Calculated properties

Compound, Symmetry, Case, Theory, Remark, Result
hydrogen interstitial (H_i) in amorphous In-Ga oxide with In:Ga = 1:5, -, "N = 180 atoms, sample 1", r2SCAN + transition-state theory, "a learned potential made the glass; the activation energy is too high, to judge by measurements", "log₁₀ D_q (cm² s⁻¹), q = +1, at 100 °C -20.3; log₁₀ D_q (cm² s⁻¹), q = +1, at 200 °C -16.3; log₁₀ D_q (cm² s⁻¹), q = +1, at 300 °C -13.7; log₁₀ D_q (cm² s⁻¹), q = +1, at 400 °C -11.9"
amorphous In-Zn oxide (In:Zn = 2:1), -, "O atom (bonded to 4 In at 2.14 to 2.28 Å) (the 2nd highest in coupling of 3 such), defect-free, quenched sample 1", r2SCAN with semicore states, such values missed their lab check; a learned potential made the glass, C_Q(¹⁷O) -1.47 MHz
wurtzite GaN with Zn on 33.3% of the cation sites and Nb on 16.7% of the cation sites, -, "stress-free, one quasi-random Ga24Zn16Nb8N48 cell, lowest unconstrained path found for polarization reversal in 48 formula units", r2SCAN+rVV10, not checked against measurements, ferroelectric switching energy barrier 58.4 meV per formula unit
gaseous ZnH(OEt), -, name: ethoxohydridozinc, ωB97X-D3(BJ), -, Zn Hirshfeld charge 0.48 e; Hirshfeld (stockholder) charge of the terminal H directly attached to the central Zn -0.15 e; Hirshfeld charge on the ethoxy ligand -0.34 e
interstitial O at the coincidence interface of B20 CoSi(001) with Ti(0001), -, "1.15 nm² of interface per solute atom, supercell with 6:15 surface cells, rotation angle 0°, in-plane strains in Ti of 3.4% and -0.5%", DFT-PBEsol, "not checked against measurements; an idealized interface, with no sites tried inside the Ti; the partner has distorted; the interface was relaxed in a higher electronic state", "ΔE_seg for the preferred segregation site, vs an interstitial site in bulk CoSi (<0 = bound) -5.97 eV"
Si substituting for Co at the coincidence interface of B20 CoSi(001) with bcc Ta(110), -, "one antisite atom in 1.15 nm², cells matched 6:15 at the surfaces, in-plane twist 1°, Ta strains 2.7% and -3.2%", RPBE, "the same calculation in r2SCAN missed its lab check; an idealized interface, with no sites tried inside the Ta; the interface was relaxed in a higher electronic state; the host has moments that may be an artifact; the conductor would break within itself first", Rice–Wang change in W_sep per antisite atom for the antisite on the Ta-side fracture surface (negative if embrittling) -0.17 eV
4H-SiC, -, "pair made of a N-for-C substitution and an interstitial H atom, 4H polytype, charge 0, Cs symmetry, local vibrational mode: the 4th highest of 4, in a phonon gap", DFT-r2SCAN, "its lab check passed, but had no case like this", harmonic wavenumber shift Δν for ¹⁵N-for-¹⁴N substitution at the defect's nitrogen atom -15.6 cm-1
ZnGaInO4, P2/m, "pair made of an Al-for-Zn substitution and an In vacancy defect, cation-ordered structure, lowest-energy configuration for each charge state", DD-r2SCAN, not checked against measurements, charge-state transition level (1-/2-) referenced to the VBM 1.94 eV; linear pressure coefficient of ε(-1/-2) − E_VBM -5 meV/GPa; rate of change with pressure of E_C − E_T for the (-1/-2) level 28 meV/GPa
CdPt5As, P4/mmm, relaxed using the r2SCAN functional, r2SCAN+SOC + Boltzmann transport with a constant mean free path, the same calculation in r2SCAN missed its lab check, "normal Hall coefficient at 295 K (low field along a, negative for n-type conduction) 7.93 ×10⁻¹⁰ m³/C; low-field ordinary R_H (295 K, H ∥ c) 3.72 ×10⁻¹⁰ m³/C; ordinary Hall coefficient R_0 in the weak-field limit at 295 K, averaged over directions (negative for electron-like carriers) 6.53 ×10⁻¹⁰ m³/C"
"SiCl4_ad → SiCl3_ad + Cl_ad on TiSi2(021) (C49 phase, Si termination, axes b > c > a)", -, -, rev-vdW-DF2, this method missed its lab check; DFT didn't follow the whole path, transition-state energy relative to the adsorbed reactant 0.52 eV; TS energy vs. gas-phase reactant 0.17 eV
clean (0001) surface of ruthenium, -, "tricarbonyl(trimethylenemethane)ruthenium adsorbed on a full inhibitor layer of C6H6 (bound by C6H6 → C6H6*; 2.5 per nm²), cell footprint 1.57 nm²", transition-state theory on r2SCAN+rVV10, not checked against measurements; with estimated vibrations, log10 k_des (k_des in s⁻¹) for desorption of the intact molecule at 150 °C 12.5
perovskite SrTiO3 with 3 Ba for Sr in 4 formula units, -, "lowest arrangement found, (001) film at +1% biaxial strain, space group Pmm2, pseudocubic axes a ≤ b, single domain at 0 K and fixed strain", DFT-PBEsol, "the same calculation in r2SCAN+rVV10 missed its lab check; for one orientation of the dopants; the cell is polar, so this may be a frozen ferroelectric's response; omits the quantum motion that keeps real SrTiO3 non-polar", large-signal out-of-plane permittivity over ±1 MV/cm 172; out-of-plane polarization change ΔP_⊥ under an applied field of 1 MV/cm 15.13 μC/cm2; energy stored per unit volume at a through-thickness field of 1 MV/cm 5.47 J/cm³
alpha-quartz SiO2, P3221, "N-for-O substitution, charge +1, spin 1, about C1 symmetry, nucleus: N with 2 Si at 1.80 to 1.81 Å, part of the defect and with the most spin", DFT-HSE06, "HSE06, which gave the structure, may spread the hole too far", local p-channel spin population (PAW-sphere projection) 1.154 electrons
amorphous In-Zn-O with In:Zn = 1:1, -, "O atom (bonded to 3 In and 1 Zn at 2.03 to 2.38 Å), non-defective cell, melt-quench realization 3", LAK on r2SCAN geometries, such values missed their lab check; a learned potential made the glass, C_Q(¹⁷O) 2.08 MHz
bare monoclinic HfO2(001), -, "ordered monolayer of the phosphonic acid C12H11O3P (R-PO(OH)2 → RPO3H* + H*, R = biphenyl-4-yl, H* on a surface anion), 3.79 molecules per nm², 2 per cell", rev-vdW-DF2, this kind of calculation missed its lab check; such tilts were far too large; includes a rearrangement of the surface, average tail tilt angle from the surface normal 34.5 °
In-Gd co-doped wurtzite AlN with 16.7% In and 16.7% Gd on the cation sites, -, "fully relaxed, single Al32In8Gd8N48 SQS, single domain", DFT-HSE06, not checked against measurements, "e33 1.51 C/m²; e31 -0.61 C/m²; e15 -0.40 C/m²; e31,f -1.21 C/m²"